First-principles data

Within r2SCAN meta-GGA, Ti2Zr2Hf4N9 (Immm, #71) is found to have an E_form of -1.89 eV/atom.
Within r2SCAN meta-GGA, Pt2Ni3Co (C2/m, #12) is found to have an E_form of -0.07 eV/atom.
Within r2SCAN meta-GGA, In2Zr4N (I4_1/amd, #141) is found to have an E_form of -0.83 eV/atom.
Within r2SCAN meta-GGA, HfCu2SrO4 (P2/c, #13) is found to have an E_form of -2.37 eV/atom.
Within HSE06 hybrid DFT, AlLaCaSiN4 (P2_1, #4) is found to have an E_form of -1.29 eV/atom.
Within r2SCAN meta-GGA, TiLiKSiO5 (P4/nmm, #129) is found to have an E_form of -2.86 eV/atom.
CsSiAsTe (P-1, #2) was studied in r2SCAN meta-GGA, where its E_form equals -0.54 eV/atom.
Within r2SCAN meta-GGA, TlTa2Zr (P4/nmm, #129) is found to have an E_form of 0.05 eV/atom.
CuMg2O3 (P4/nmm) was studied in r2SCAN+U+rVV10, where its E_form equals -2.24 eV/atom.
Cd12Hg2Au6Pd5Rh2 (C2/m, #12) was studied in r2SCAN meta-GGA, where its E_form equals -0.28 eV/atom.
NbCoSi (Pnma) was studied in r2SCAN meta-GGA, where its E_form equals -0.69 eV/atom.
C31P2S15F96 (Pm, #6) was studied in r2SCAN+rVV10, where its E_form equals -1.19 eV/atom.
Within r2SCAN meta-GGA, TiMnN2 (I4_1/amd, #141) is found to have an E_form of -1.24 eV/atom.
InIrRuHf (F-43m, #216) was studied in r2SCAN meta-GGA, where its E_form equals -0.70 eV/atom.
Within r2SCAN meta-GGA, Mg2SbBO6 (Pnma, #62) is found to have an E_form of -2.43 eV/atom.
Within r2SCAN+rVV10, BaPbS2 (Amm2) is found to have an E_form of -1.54 eV/atom.
indium antimonate (I4_1md, #109) was studied in r2SCAN+rVV10, where its E_form equals -1.75 eV/atom.
Within r2SCAN meta-GGA, GaAsSe (Pbam, #55) is found to have an E_form of -0.50 eV/atom.
Within r2SCAN+U, Sn8TiThCr7As7O48 (C2, #5) is found to have an E_form of -1.98 eV/atom.
Within r2SCAN+rVV10, TaS (P21/m) is found to have an E_form of -0.75 eV/atom.
Within r2SCAN meta-GGA, Ca2SF2 (P-3m1) is found to have an E_form of -3.50 eV/atom.
Th3Ni3Sb4 (I-43d) was studied in r2SCAN meta-GGA, where its E_form equals -0.99 eV/atom.
LaSb2Se (Cmcm, #63) was studied in rev-vdW-DF2, where its E_form equals -1.02 eV/atom.
Ta8Al8Nd3Sr13O48 (P1, #1) was studied in r2SCAN meta-GGA, where its E_form equals -3.32 eV/atom.
Within vdW-DF-cx, HgRbCs (R3m, #160) is found to have an E_form of -0.09 eV/atom.
rossite CaV2O6·4H2O was studied in r2SCAN meta-GGA, where its E_form equals -1.80 eV/atom.
InZn2LiTe4 (Pmn2_1, #31) was studied in HSE06 hybrid DFT, where its E_form equals -0.69 eV/atom.
Within vdW-DF-cx, Sr3Na12Rb2Te10 (R-3m, #166) is found to have an E_form of -1.04 eV/atom.
Within r2SCAN+rVV10, HgAg2GeTeS3 (Cm, #8) is found to have an E_form of -0.22 eV/atom.
Within r2SCAN meta-GGA, L12 Ru3Nb is found to have an E_form of -0.15 eV/atom.
Hf7TeO16 (Pc, #7) was studied in r2SCAN meta-GGA, where its E_form equals -3.43 eV/atom.
Ba4NiSe3 (I4/mmm) was studied in r2SCAN+rVV10, where its E_form equals -1.65 eV/atom.